{"compound": "Cu", "space_group": "Fm-3m", "system": "In-Rh pair (In on Cu's site and Rh on Cu's site), 108-site supercell, 2.63 Å apart, on lattice sites 2.53 Å apart, sharing 4 host neighbours", "method": "RPBE on rescaled r2SCAN geometries", "remark": "the same calculation in r2SCAN missed its lab check on indium's pairs in Cu and Ag", "pair binding energy (positive when binding is favorable) [eV]": 0.160}